amorphous SiO2 with 2.1 OSiMe3 and 2.1 OH per nm², C atom (in C5H8O2; bonded to O and 2 C, and to C of the surface) of reacted acetylacetone (enol) (turned into C6H11O2 (with CH3 from the slab, on Si)), coverage 0.69 per nm²
functional: PBEsol ΔSCF on r²SCAN+rVV10 geometries
remark: not checked against measurements; one small patch, and a learned potential made the glass; the surface is metastable, as it has a lower form; other products may be lower
core-level C 1s binding-energy shift (relative to C bonded to O and 2 C in gaseous Hacac, 1.25, 1.43 and 1.50 Å from its heavy neighbours): -1.35 eV